Simulation summary

bare Ta(110), surface Ta atom (bonded to H and 10 Ta; level with the adsorbate-free surface's top heavy atom; one of 2 alike) beside reacted SiHCl3 (split into ClSi (on Ta), H (on Ta) and 2 × Cl (on Ta)), coverage 0.81 per nm² by r2SCAN ΔSCF on r2SCAN+rVV10 geometries (remark: its lab check passed, but had no case like this; other products may be lower) → Ta 4f7/2 binding energy (referenced to the Fermi level, calibrated to one measured line) 21.88 eV, Ta 4f7/2 binding energy shift relative to the substrate peak 0.31 eV, initial-state term of ΔEB(Ta 4f7/2) relative to the substrate line 0.41 eV, final-state contribution to the Ta 4f7/2 core-level shift relative to the substrate peak -0.10 eV
clean c-TaN(100) with a distorted structure, surface Ta atom (bonded to 5 N, and to N of the adsorbate; 0.3 Å below the adsorbate-free surface's top heavy atom) beside intact adsorbed NO, coverage 0.65 per nm² by PBEsol ΔSCF on r2SCAN+rVV10 geometries (remark: its lab check passed, but had no case like this; the thin slab distorts; the surface is metastable, as it has a lower form; the slab is probably too thin, so it may be 0.4 eV off; its calibration, in a metal, may not carry over; a bond of the surface opens) → Ta 4f7/2 binding energy (referenced to the Fermi level, calibrated to one measured line) 23.90 eV